| Compound | System | Functional | Remark | Result |
|---|---|---|---|---|
| glassy Si3N4 | reaction Si-N + NH3 → Si-NH2 + H-N of one molecule with one Si-N bond, at a typical 1.74 Å bond making Si–N–Si angles of 109° and 130°, target Si bonded to 4 N, leaving N to 3 Si | rev-vdW-DF2 on r2SCAN+rVV10 geometries | the same calculation in r2SCAN+rVV10 missed its lab check on reaction energies; a learned potential made the glass; other bonds change too; the attacked bond doesn't fully break | reaction energy (from the free gas and the empty glass, negative if favourable) 1.50 eV |
| layered hexagonal (held flat) AlN with Sc on 16.7% of the cation sites | clamped to the wurtzite phase's (0001) plane at -3% biaxial strain, one quasi-random Al40Sc8N48 cell | r2SCAN+rVV10 | - | mean Bader charge of Al 2.52 e; mean Bader charge of Sc 1.84 e; mean Bader charge of N -2.41 e |
| gas-phase dissociation SeEtF → SeEt + F | - | CCSD(T)//ωB97X-D3(BJ) | not checked against measurements | bond dissociation energy at 0 K 3.49 eV |
| Hf(OiPr)4 adsorbed on bare Cu(111) | molecular adsorption, coverage 0.67 nm⁻² | vdW-DF2 | the same calculation in r2SCAN+rVV10 missed its lab check; counts from the monomer, though the vapour can be largely dimers | adsorption energy (negative if bound) -1.04 eV |